Within HSE06 (relaxed in HSE06) + transition-state theory with r2SCAN prefactors, an O vacancy in amorphous In-Ga-Zn oxide (In:Ga:Zn = 2:1:3) (162-atom sample no. 2) (remark: a learned potential made the glass; not checked against measurements; the highest saddle's energy is only estimated; corrected for the glass's own relaxation) is found to have a log10 D (cm²/s) at 100 °C, q = +2 of -12.4.
the gas-phase ion-pair formation e⁻ + GeH3(NMe2) → GeH3⁻ + NMe2⁺ (rearranged) + e⁻ was studied in CCSD(T)//ωB97X-D3(BJ) (remark: not checked against measurements), where its thermodynamic energy threshold E$_{thr}$ at 0 K equals 7.21 eV.
Co on Al's site in Ga7AlAs8 (F-43m) (an ordered alloy) was studied in DD-RSH-CAM (remark: a further charge may be stable; this method missed its lab check), where its maximum stable charge state, q$_{max}$ equals 0.00 e and its lowest charge state that is stable equals -1 e.
An O atom (bonded to 3 In and 1 Ga; 3.40 Å from the defect) at interstitial H (charge -1; as a hydroxyl; nearest metals Ga at 2.5 Å, In at 2.7 Å, Ga at 2.7 Å, In at 2.9 Å and Ga at 3.1 Å) in amorphous In-Ga-Zn-O (In:Ga:Zn = 3:1:1) was studied in r2SCAN meta-GGA (remark: not checked against measurements; a learned potential made the glass; it may ionize in a larger cell; metals trap two of the electrons, and in HSE06 such forms are almost never as stable as charge +1; includes a lasting rearrangement of the glass; without the cell's charged background, about 0.2 eV higher per unit of positive charge; with the core hole its sign may differ), where its initial-state O 1s core-level binding energy shift relative to the O average in the defect-free film equals -0.13 eV and its O 1s binding energy shift in the initial-state approximation, relative to the same atom without the defect equals 0.17 eV.
A Ti atom (in C6H18N3Ti; bonded to 3 N, and to 3 N of the surface) of the adsorbed product of the step N-Ti(NEtMe)3* + NH3 → N-Ti(NH2)(NEtMe)2* + HNEtMe (earlier: Ti(NEtMe)4 binds at N-H and loses NEtMe as HNEtMe) on TiN(111), with a full layer of NH in the places of the next N (coverage 1.08 per nm²) was studied in r2SCAN on r2SCAN+rVV10 geometries (remark: an idealized termination; the product may have lower forms), where its Bader atomic charge q(Ti) in the electronic ground state equals 2.10 e, its q$_{Bader}$(Ti) with the core hole (hole charge included) equals 1.75 e and its screening electrons gained by the adsorbate with the core hole (Bader count, which overstates charge transfer) equals 1.06.
Within HSE06 hybrid DFT, an O atom (bonded to 3 Hf at 2.05 to 2.28 Å; 4.0 Å from the defect's centre; 2.8 Å into the amorphous HfO2 from the interface) at an O vacancy with added 2 H (charge 0; at the interface) in a stack of HfO2 on Si(001) (remark: one small model of the interface) is found to have a ground-state intrinsic atomic orbital (IAO) charge on the oxygen atom of -0.80 e.
gaseous BH2(SiH3) (name: (silyl)borane) was studied in binary-encounter-Bethe (BEB) theory on Hartree-Fock orbitals with an ωB97M-V threshold (remark: this method missed its lab check), where its total electron-impact ionization cross section at the peak equals 7.23 Å².
A C atom (in C9H24HfN3; bonded to 3 H and C; one of 3 alike) of the adsorbed product of the step O-H* + Hf(NEtMe)4 → O-Hf(NEtMe)3* + HNEtMe on hydroxyl-terminated hexagonal La$_2$O$_3$(0001) with a surface OH density of 10.0 nm⁻² (areal coverage of 0.83 per square nanometer) was studied in PBEsol ΔSCF on r2SCAN+rVV10 geometries (remark: not checked against measurements; one of several forms of this termination; the surface is metastable, as it has a lower form; the product may have lower forms; a little less sure, as it converged slowly), where its C 1s BE shift referenced to C attached to 3 H and one C in TEMAHf vapor equals -1.30 eV.
An O atom (bonded to 2 Ga and 1 Zn; 2.88 Å from the defect) at an O vacancy holding one H (charge +1; as H on metal; the missing O was bonded to 1 Ga and 3 Zn; nearest metals Ga at 1.9 Å, Zn at 2.1 Å, Zn at 2.7 Å, Ga at 2.8 Å and Zn at 3.1 Å) in amorphous Ga-Zn oxide (Ga:Zn = 1:1) was studied in LAK on r2SCAN geometries (remark: such values missed their lab check; a learned potential made the glass), where its ¹⁷O quadrupolar coupling constant C_Q equals 5.40 MHz.
Ge on Y's site next to a vacancy of Y in cubic Y2O3 (Ia-3) (charge -2, on the Y site with 6 O at 2.28 Å and the Y site with 6 O at 2.25 to 2.33 Å, atom: Ge with 4 O at 1.76 to 1.82 Å, part of the defect) was studied in r2SCAN ΔSCF (remark: such values missed their lab check), where its Ge 2p core-level shift with respect to Ge_Y in the +1 charge state equals -0.81 eV, its initial-state contribution to the Ge 2p core-level shift relative to substitutional Ge on the Y site in charge state +1 equals -0.82 eV and its final-state relaxation contribution to the Ge 2p BE shift (reference: Ge on the Y sublattice at charge +1) equals 0.01 eV.
A Zn atom (bonded to 4 O; 1.98 Å from the defect) at an O vacancy (charge +2; the missing O was bonded to 1 In and 3 Zn; nearest metals Zn at 2.0 Å, Zn at 2.5 Å, In at 2.5 Å, Zn at 2.9 Å and Zn at 3.2 Å) in amorphous InGaZnO$_4$ with a low mass density of 4.75 g cm⁻³ was studied in r2SCAN meta-GGA (remark: such values missed their lab check; a learned potential made the glass; the sign means little, as η is near 1), where its ⁶⁷Zn quadrupolar coupling constant C_Q equals -11.3 MHz and its EFG tensor asymmetry equals 0.90.
Within DFT (PBEsol), BaZrO$_3$ (No. 221) (cubic perovskite, [111] uniaxial-stress tensile loading, transverse and shear stresses relaxed) is found to have a true stress at 1% tensile strain of 2.15 GPa, a true stress at 2.5% tensile strain of 5.24 GPa and a true stress at 5% tensile strain of 10.1 GPa.
The point defect $\mathrm{Cu_{Mg}}$ in MgZn$_7$Se$_8$ (No. 216) (atomically ordered alloy) was studied in r2SCAN with HSE06 band edges + a polaron self-interaction correction (remark: less sure for a partly filled d or f shell; the host's gap may be too narrow; this method missed its lab check), where its (0/-1) charge transition level above the VBM equals 1.28 eV and its (0/-1) charge transition level below the CBM equals 1.22 eV.
Within HSE06-D3(BJ)//r2SCAN+rVV10, the reaction GaCl3(CH3CN)* + CH3CN(g) → GaCl3(CH3CN)2* at a top Ga atom (originally bonded to 3 O) on pristine β-Ga$_2$O$_3$(010) (1.37 nm^2 surface supercell) (remark: not checked against measurements; a state may be metastable; the surface is metastable, as it has a lower form) is found to have a reaction energy of ligand uptake of -0.57 eV.
a bilayer of WSiGeN4 (N-Si-N-W-N-Ge-N from the bottom) midway between AbBcBbA BaAcAaB and AbBcBbA CbBaBbC stacking (sites labeled bottom to top, uppercase for anions and lowercase for cations) was studied in HSE06-D3(BJ) on r2SCAN+rVV10 geometries (remark: not checked against measurements), where its electrostatic potential jump from the vacuum below to the vacuum above equals -1020.7 mV.
Within DFT-LDA, La/P co-substituted Pca2₁ HfO$_2$ (La on 6.25% of cation sites, P on 6.25% of cation sites) (zero stress, single Hf$_{28}$La$_2$P$_2$O$_{64}$ SQS, lowest-energy unconstrained switching path found, 32 f.u. reversed) (remark: not checked against measurements; the polar phase is strongly distorted) is found to have a ΔE$_{sw}$ (switching barrier) of 13.4 meV per formula unit.